DFT results

[PBEsol] pyrite-type zinc diselenide, ε_[110] = -3%, uniaxial: theoretical density = 6.171 g/cm^3, mean nearest-neighbor separation = 2.445 Å, minimum first-shell distance around Zn = 2.577 Å, maximum first-shell bond length around zinc = 2.661 Å, mean ε_trans = 0.925 %
[PBEsol] trigonal Ga2ScN3 (P3m1): theoretical density = 5.087 g/cm^3, mean nearest-neighbor separation = 1.969 Å, lattice parameter a = 3.259 Å, unit cell dimension c = 8.037 Å, average Sc-site bond length (4 nearest neighbors) = 2.054 Å
[PBE+D3(BJ)] monoclinic Au3Ga3Se5Te (Cm): theoretical density = 7.430 g/cm^3, mean nearest-neighbor separation = 2.476 Å, lattice parameter a = 18.03 Å, cell length b = 4.012 Å, unit cell dimension c = 8.362 Å, ∠(a, c) of the conventional cell = 102.2 deg
[PBEsol] Hf3ZrO8 (Pmm2): theoretical density = 9.611 g/cm^3, mean nearest-neighbor separation = 2.060 Å, lattice parameter a = 3.561 Å, cell length b = 7.121 Å, unit cell dimension c = 5.142 Å, average Zr-site bond length (4 nearest neighbors) = 2.072 Å